Simulation summary

1. CoAs<sub>2</sub>O<sub>4</sub> in P4<sub>2</sub>/m, no. 84, for T = 300 K: r²SCAN+U ω at 50% κ<sub>ph</sub> accumulation 47 cm-1, ω at 90% κ<sub>ph</sub> accumulation 198 cm-1
2. 4H-SiC in P63mc, at 300 K: r²SCAN lattice thermal conductivity (κ<sub>l</sub>) along [100] 420 W/(m K), phonon thermal conductivity along b 420 W/(m K), κ<sub>L</sub>,c 340 W/(m K); vs experiment: thermal conductivity = 4.8 W/(cm K) (4H, single crystal, 5e+15 carriers per cm³, in the basal plane, 298 K, n-type, steady-state temperature difference), thermal conductivity = 324 W/(m K) (4H, single crystal, along c, 300 K, semi-insulating)
3. Sc<sub>3</sub>O<sub>3</sub>(PO<sub>4</sub>) in R3m, no. 160, holes: HSE06 with spin–orbit coupling Seebeck coefficient S at room temperature and doping concentration 1e+18 cm⁻³ 740 μV K⁻¹, Seebeck coefficient S at room temperature and doping concentration 1e+19 cm⁻³ 542 μV K⁻¹, Seebeck coefficient S at room temperature and doping concentration 1e+20 cm⁻³ 344 μV K⁻¹, Seebeck coefficient S at room temperature and doping concentration 1e+21 cm⁻³ 153 μV K⁻¹
4. MnTa<sub>2</sub>Se<sub>4</sub> in C2/m, no. 12: r²SCAN (remark: may be too low, without LO-TO splitting) max. phonon frequency 274 cm-1
5. CsSmCdSe3 in Cmcm: r²SCAN+rVV10 max. phonon frequency 216 cm-1, frequency of the uppermost LO branch as q → 0 216 cm-1, arithmetic mean of the phonon frequencies 110 cm-1, Debye temperature from the mean phonon frequency 211 K, width of the widest forbidden frequency range between phonon bands 0 cm-1, zero-point energy (ZPE) 20.4 meV per atom
6. Sr<sub>2</sub>Sn<sub>2</sub>AsP in P4mm, no. 99: PBEsol with spin–orbit coupling phonon energy at 50% accumulation of the 77 K electrical resistivity 8.3 meV
7. Cs3Fe2Cl9 in P-3m1: r²SCAN+U+rVV10 ΔE<sub>f</sub> -1.67 eV per atom
8. Y<sub>2</sub>MoO<sub>3</sub>(SeO<sub>3</sub>)<sub>3</sub> in P-1, no. 2: r²SCAN (remark: without LO-TO splitting) highest-frequency Γ mode without LO–TO splitting 940 cm-1
9. MgWF<sub>6</sub> in R-3, no. 148: r²SCAN+U E_above_hull 0.0 meV per atom, ρ<sub>calc</sub> 5.00 g/cc
10. Ni2SiO4 in Fd-3m: r²SCAN+U mean coefficient of linear thermal expansion at 1000 K 8.0 ppm/°C, mean coefficient of linear thermal expansion at 1300 K 8.1 ppm/°C
11. Na<sub>3</sub>Y<sub>3</sub>(BO<sub>3</sub>)<sub>4</sub> in P6<sub>3</sub>mc, no. 186: r²SCAN Na root mean square displacement (1D RMSD) at 298 K 0.125 Å, Y root mean square displacement (1D RMSD) at 298 K 0.074 Å, B root mean square displacement (1D RMSD) at 298 K 0.082 Å, O root mean square displacement (1D RMSD) at 298 K 0.104 Å
12. BaSr<sub>2</sub>ZrO<sub>5</sub> in Immm, no. 71, holes: r²SCAN with spin–orbit coupling Seebeck coefficient S at T = 600 K and doping concentration 1e+18 cm⁻³ 823 μV K⁻¹, Seebeck coefficient S at T = 600 K and doping concentration 1e+19 cm⁻³ 625 μV K⁻¹, Seebeck coefficient S at T = 600 K and doping concentration 1e+20 cm⁻³ 427 μV K⁻¹, Seebeck coefficient S at T = 600 K and doping concentration 1e+21 cm⁻³ 229 μV K⁻¹
13. zinc cyanamide (ZnCN<sub>2</sub>) in I-42d, no. 122, free carriers (electrons): r²SCAN with spin–orbit coupling Seebeck coefficient S at T = 900 K and doping concentration 1e+18 cm⁻³ -604 μV K⁻¹, Seebeck coefficient S at T = 900 K and doping concentration 1e+19 cm⁻³ -406 μV K⁻¹, Seebeck coefficient S at T = 900 K and doping concentration 1e+20 cm⁻³ -215 μV K⁻¹, Seebeck coefficient S at T = 900 K and doping concentration 1e+21 cm⁻³ -77 μV K⁻¹
14. Ba<sub>6</sub>Mg<sub>7</sub>F<sub>26</sub> in Immm, no. 71, for T = 300 K: r²SCAN frequency below which phonons contribute 50% of κ<sub>L</sub> in 100 nm grains 75 cm-1, frequency below which phonons contribute 90% of κ<sub>L</sub> in 100 nm grains 352 cm-1
15. CaMgGeO<sub>4</sub> in Pnma, no. 62, free carriers (electrons): HSE06 with spin–orbit coupling Seebeck coefficient S at room temperature and doping concentration 1e+18 cm⁻³ -384 μV K⁻¹, Seebeck coefficient S at room temperature and doping concentration 1e+19 cm⁻³ -196 μV K⁻¹, Seebeck coefficient S at room temperature and doping concentration 1e+20 cm⁻³ -60 μV K⁻¹
16. IrP2O7 in P-1: r²SCAN and HSE06 static ε<sub>r</sub> 6.8